PET-OMat-S (machine-learned potential) gives ordered In<sub>0.5</sub>Ga<sub>0.25</sub>Al<sub>0.25</sub>N (#6) an average volume per atom of 13.4 Å³/atom.